Formula & Space group & Case & Method & Remark & Result \\
\hline
amorphous SiO2 with 4.1 Si-CH3 per nm² & - & C atom (bonded to 2 H, O and C; one of 4 alike) of intact adsorbed Hf(OEt)4, coverage 0.34 per nm² & HSE06 ΔSCF on r2SCAN+rVV10 geometries & its lab check passed, but had no case like this; one small patch, and a learned potential made the glass & C 1s BE (vs. E$_{vac}$ of the adsorbate-free surface, one-point calibration to experiment) 290.96 eV \\
hexagonal MoS$_2$ (molybdenum disulfide) & P6$_3$/mmc, hexagonal & polytype 2H, shear plane (0001), shear direction [1-100], other σ$_{ij}$ = 0 & r2SCAN+rVV10 & this method missed its lab check & theoretical shear strength at the first true-stress peak 0.57 GPa; theoretical strength as a fraction of the shear modulus (τ$_{th}$/μ) 0.037 \\
amorphous Ga-Zn-O with Ga:Zn = 2:1 & - & O atom (bonded to 2 Ga and 1 Zn; 2.65 Å from the defect) at an O vacancy holding one H (charge -1; as H on metal; the missing O was bonded to 3 Ga; nearest metals Ga at 1.5 Å, Ga at 1.7 Å, Ga at 2.1 Å, Zn at 3.6 Å and Ga at 3.6 Å) & LAK on r2SCAN geometries & such values missed their lab check; a learned potential made the glass; metals trap two of the electrons & ¹⁷O QCC (C_Q) 5.00 MHz \\
clean Cu(100) surface & - & surface Cu atom (bonded to 8 Cu, and to In of the adsorbate; level with the adsorbate-free surface's top heavy atom; one of 2 alike) beside reacted InMe3 (split into CH3In (on Cu) and 2 × CH3 (on Cu)), coverage = 0.99/nm2 & r2SCAN ΔSCF on r2SCAN+rVV10 geometries & its lab check passed, but had no case like this; other products may be lower & Cu 2p3/2 binding energy (referenced to the Fermi level, calibrated to one measured line) 932.80 eV; Cu 2p3/2 core-level shift with respect to the substrate line 0.00 eV; Cu 2p3/2 BE shift from the substrate line (initial-state part only) -0.14 eV; final-state contribution to the Cu 2p3/2 core-level shift relative to the substrate peak 0.14 eV \\
TiO$_2$(101) (anatase, clean surface) & - & Cl atom (bonded to Cl, and to Ti of the surface) of intact adsorbed Cl2, coverage = 0.86/nm2 & PBEsol ΔSCF on r2SCAN+rVV10 geometries & its lab check passed, but had no case like this; less sure, as electrons probably drifted into a level that the hole pulls down & Cl 2p3/2 BE (vs. E$_{vac}$ of the adsorbate-free surface, one-point calibration to experiment) 206.68 eV \\
corundum (alumina) & - & Ge–Si complex (GeAl–SiAl), charge -1, spin 1/2, about C3 symmetry, nucleus: Al with 6 O at 1.81 to 1.99 Å, 4.09 Å from the atom with the most spin, mean of 3 alike & DD-PBE0 on HSE06 geometries & this charge is never the stable one; the isotropic part lacks core polarization & isotropic component of the aluminum-27 hyperfine interaction 1.79 MHz; b(²⁷Al) = (A$_∥$ − A$_{iso}$)/2 0.31 MHz \\
Ti diffusion along the Σ5 (001) twist grain boundary in fcc Al & - & - & PBEsol & the same calculation in r2SCAN missed its lab check; may depend on the cell's width & Ti–V pair migration energy along [310] (Al sites) 1.13 eV \\
GaN(10-10), with one OH on each top Ga and one H on each top N, after replacing 4.1 OH per nm² by Cl & - & 0.99 nm² cell & r2SCAN+rVV10 & from a provisional projection & mean ICOHP per Cl–Ga bond, added Cl with 1 Ga neighbours -6.90 eV; ICOBI bond index of the Cl–Ga bonds, averaged over added Cl with Ga coordination number 1 0.86 \\
cubic TaC (tantalum carbide) & Fm-3m, cubic & dissolved Be, chemical potentials bounded by the elemental phases or spontaneous vacancy formation, competing compounds not considered & optB86b-vdW on r2SCAN geometries & the same calculation in r2SCAN missed its lab check; this route is in doubt & activation energy for Ta-vacancy-mediated diffusion at equilibrium under Ta-rich conditions, referenced to the most stable site 8.11 eV; C-rich equilibrium activation enthalpy of diffusion via V_Ta, with its most stable site as the zero of energy 6.73 eV \\
(2×2)-O_hcp/Ru(0001) at θ_O = 0.25 & - & C atom (bonded to 2 H, N and C) of intact adsorbed HNEtMe, coverage = 0.99/nm2 & r2SCAN ΔSCF on r2SCAN+rVV10 geometries & not checked against measurements & core-level C 1s binding-energy shift (relative to C bonded to 2 H, N and C in gaseous HNEtMe, after adding the adsorbate-free surface's work function) -0.69 eV; initial-state part of the C 1s shift (relative to C bonded to 2 H, N and C in gaseous HNEtMe, after adding the adsorbate-free surface's work function) 1.61 eV; final-state (screening) part of the C 1s shift (relative to C bonded to 2 H, N and C in gaseous HNEtMe, after adding the adsorbate-free surface's work function) -2.30 eV \\
bare NiAl(110) & - & ordered monolayer of the phosphonic acid C8H19O3P (R-PO(OH)2 → RPO3H* + ½ H2, R = octyl) & BEEF-vdW on rev-vdW-DF2 geometries & not checked against measurements; a small difference, which magnifies errors & reaction energy per additional molecule as coverage goes from 3.46 to 4.33 nm⁻² (negative if favourable) -2.9 eV \\
Pca2₁ Hf$_{0.5}$Zr$_{0.5}$O$_2$ with Ba on 6.25% and Ta on 12.5% of the cation sites & - & unstressed, one Hf$_{13}$Zr$_{13}$Ta$_4$Ba$_2$O$_{64}$ SQS, uniform polarization inversion, SA-type oxygen displacement across the cation planes, Pbcm structure on the path & r2SCAN+rVV10 & this method missed its lab check; real films switch at far lower fields & theoretical intrinsic coercivity from the steepest slope of the polarization-reversal path, forward 13.2 MV/cm; intrinsic coercive field from max. dE/dP along the path, backward switching 15.5 MV/cm \\
amorphous HfO$_2$ surface with 6.7 OH groups per nm² & - & band of the O-H stretch of hydrogen-bonded OH bonded to two Hf (the higher in wavenumber of 2 such; one mode per cell) at the reacting site after the step O-H* + MoO2Cl2 → O-MoO2Cl* + HCl, simulation cell of 1.2 nm² & rev-vdW-DF2 & one small patch, and a learned potential made the glass; the product may have lower forms & d$_{avg}$ of the bonds involved in the stretching mode 0.985 Å \\
amorphous Ga-Zn-O with Ga:Zn = 5:1 & - & O atom (bonded to 3 Ga; 3.33 Å from the defect) at interstitial H (charge +1; as a hydroxyl; nearest metals Ga at 2.3 Å, Zn at 2.4 Å, Zn at 2.8 Å, Ga at 3.0 Å and Ga at 3.3 Å) & r2SCAN & such values missed their lab check; a learned potential made the glass & ¹⁷O QCC (C_Q) 5.42 MHz; asymmetry parameter η of the electric field gradient tensor 0.48 \\
an O vacancy with added 2 H near the interface of Al2O3 on As-terminated In0.5Ga0.5As(001) & - & 1.0 Å into the amorphous Al2O3 from interface 1, the upper As-terminated (001) face of In0.5Ga0.5As against Al2O3 & r2SCAN & one site in one model; includes a wider rearrangement of the stack; not checked against measurements & binding energy (positive if bound) relative to 2 separate atoms of interstitial H 5.0 Å into the amorphous Al2O3 (Fermi level at the VBM of In0.5Ga0.5As) 0.45 eV; binding energy (positive if bound) relative to 2 separate atoms of interstitial H 5.0 Å into the amorphous Al2O3 (Fermi level at mid-gap of In0.5Ga0.5As) 0.26 eV; binding energy (positive if bound) relative to 2 separate atoms of interstitial H 5.0 Å into the amorphous Al2O3 (Fermi level at the CBM of In0.5Ga0.5As) 0.07 eV \\
MgZnSe2 & P-4m2 & Ni on Mg's site, an ordered alloy & r2SCAN+rVV10 with HSE06 band edges & this method missed its lab check & highest stable defect charge state 1 e; lowest stable charge state q -1 e \\